## LuOI (P4/nmm), +2% biaxial strain in the (001) plane, other dimensions held
PBE+D3(BJ) results
remark: without LO-TO splitting
highest optical phonon frequency at Γ: 506 cm^-1